Calculated properties

compound	system	method	strain-induced change in total energy [meV/atom]	⟨σ_∥⟩ (tension positive) [GPa]
ZB InP	ε_biax = -1% in the (001) plane	PET-OMat-S+D3(BJ) (machine-learned potential)	1.374	-0.856